With DFT (r2SCAN), we obtain for trigonal Zr2Y3N4 in P-3m1, No. 164 an average DOS within approximately ±0.2 eV of the Fermi level of 0.416 states/eV per atom. Experiment gives HgSe (F-43m) a band gap of 0.0 eV (zero-gap material). With r²SCAN+D3(BJ)-ATM, we obtain for cinnabar-type mercury(II) selenide a calculated electronic band gap of 1.17 eV. Calculations on trigonal ordered In0.25Al0.75As0.75Sb0.25 in P3m1, No. 156 with BEEF-vdW yield a formation energy of -0.29 eV/atom. Calculations on SrLaAu2P2 in P-3m1 with WC yield an average DOS within approximately ±0.2 eV of the Fermi level of 0.355 states/eV per atom.